(111) surface of silicon with every outermost atom terminated by a single hydrogen atom, etch step (*Si)GeI3 → *SiI + GeI2(g) (GeI2 leaving), supercell cross-section 1.15 nm² by transition-state theory on HSE06-D3(BJ)//r2SCAN+rVV10 with a ωB97M-V cluster correction (remark: r2SCAN+rVV10 missed its lab check on barriers) -> log10 of the rate constant of crossing the barrier in s⁻¹ (25 °C) -6.2, log10 of the rate constant of crossing the barrier in s⁻¹ (250 °C) 1.9, log10 of the rate constant of crossing the barrier in s⁻¹ (600 °C) 6.3